First-principles data

| Formula | Symmetry | Method | Result | observed |
|---|---|---|---|---|
| Cs2ZrF6 | Fm-3m | DFT (r2SCAN) | density ρ 3.97 g/cm³; decomposition energy ΔE_d (compound minus competing phases) 35 meV atom⁻¹; energy of cohesion 5.03 eV/atom | - |
| Zn2NF | Pmc21 | r²SCAN+rVV10 | density ρ 5.31 g/cm³; decomposition energy ΔE_d (compound minus competing phases) 8 meV atom⁻¹; energy of cohesion 3.28 eV/atom | - |
| Sr₂HgPb | I4/mmm | r²SCAN+rVV10 | density ρ 7.49 g/cm³; decomposition energy ΔE_d (compound minus competing phases) 36 meV atom⁻¹; energy of cohesion 2.63 eV/atom; density of states at the Fermi energy 0.21 per eV per atom | - |
| LaPd₅Al₂ | I4/mmm | DFT (r2SCAN) | density ρ 9.11 g/cm³; decomposition energy ΔE_d (compound minus competing phases) -7 meV atom⁻¹; energy of cohesion 4.85 eV/atom; density of states at the Fermi energy 0.29 per eV per atom | - |
| vacancy-ordered double perovskite rubidium hexachloropalladate | - | r²SCAN+rVV10 | density ρ 3.47 g/cm³; decomposition energy ΔE_d (compound minus competing phases) -80 meV atom⁻¹; energy of cohesion 3.05 eV/atom | - |
| Cd(OH)Br | Pnma | DFT (r2SCAN) | density ρ 4.98 g/cm³; decomposition energy ΔE_d (compound minus competing phases) -14 meV atom⁻¹; energy of cohesion 3.05 eV/atom | - |
| La₂GeI₂ | P-3m1 | r²SCAN+rVV10 | density ρ 5.33 g/cm³; decomposition energy ΔE_d (compound minus competing phases) -14 meV atom⁻¹; energy of cohesion 4.57 eV/atom | - |
| Ti2Ta2S5 | R3m | r²SCAN+D4 | density ρ 6.95 g/cm³; decomposition energy ΔE_d (compound minus competing phases) 67 meV atom⁻¹; density of states at the Fermi energy 0.30 per eV per atom | - |
| Hf₂ZnH₂ | I4/mmm | DFT (r2SCAN) | density ρ 11.46 g/cm³; decomposition energy ΔE_d (compound minus competing phases) 37 meV atom⁻¹; energy of cohesion 4.17 eV/atom; density of states at the Fermi energy 0.39 per eV per atom | - |
| Li₂AuGe | F-43m | DFT (r2SCAN) | density ρ 7.99 g/cm³; decomposition energy ΔE_d (compound minus competing phases) -34 meV atom⁻¹; energy of cohesion 3.11 eV/atom; density of states at the Fermi energy 0.25 per eV per atom | - |
| LuZn₂In₂ | I4/mmm | DFT-PBE | density ρ 8.31 g/cm³; decomposition energy ΔE_d (compound minus competing phases) 113 meV atom⁻¹; energy of cohesion 2.37 eV/atom; density of states at the Fermi energy 0.21 per eV per atom | - |
| Li₂CaTl | Fm-3m | DFT (r2SCAN) | density ρ 4.92 g/cm³; decomposition energy ΔE_d (compound minus competing phases) 8 meV atom⁻¹; energy of cohesion 2.13 eV/atom; density of states at the Fermi energy 0.63 per eV per atom | - |
| TlSnIF₂ | Cm | DFT (r2SCAN) | density ρ 6.09 g/cm³; decomposition energy ΔE_d (compound minus competing phases) 42 meV atom⁻¹; energy of cohesion 3.37 eV/atom | - |
| ZnF2 | Fd-3m | DFT (r2SCAN) | density ρ 2.06 g/cm³; energy of cohesion 3.46 eV/atom | ZnF2 (P42/mnm): cohesive energy = 244.8 kcal/mol, or 3.539 eV per atom (experimental atomization energy per formula unit); ZnF2 (tetragonal, P42/mnm): density = 4.84 g/cm³ |
| indium(III) chloride (InCl₃) | P6₃/mcm | r²SCAN+rVV10 | density ρ 3.36 g/cm³; decomposition energy ΔE_d (compound minus competing phases) 74 meV atom⁻¹; energy of cohesion 3.03 eV/atom | InCl3 (C2/m): density = 3.46 g/cm³ (298 K), cohesive energy = 2.92 eV per atom (heats of formation) |
| LuPd₂Sb | Fm-3m | DFT (r2SCAN) | density ρ 11.28 g/cm³; decomposition energy ΔE_d (compound minus competing phases) 114 meV atom⁻¹; energy of cohesion 4.64 eV/atom; density of states at the Fermi energy 0.26 per eV per atom | - |